diffusion of Cl within the plane of the Σ3 (111)/[1-10] symmetric tilt GB of FCC Rh | GGA-PBEsol (remark: the same calculation in r2SCAN missed its lab check) | migration energy of the Cl–vacancy pair on Rh sites along [1-10]: 2.08 eV | migration energy of the Cl–vacancy pair on Rh sites along [11-2]: 2.08 eV | Cl interstitial(cy) migration barrier along [1-10]: 1.37 eV | Cl interstitial(cy) migration barrier along [11-2]: 1.37 eV
GaN, Ga–P complex (Ga_i–P_N), net spin 0 μB at charge +3 and 1 μB at charge +2, in a metastable form at charge +2 | DD-r2SCAN (remark: one charge is never the lowest (negative U); such values missed their lab check) | FWHM at 0 K of the luminescence from electron capture by a centre of charge +3: 0.37 eV | spectral width of the emission at T = 0 K (h⁺ capture, initial q = +2): 0.43 eV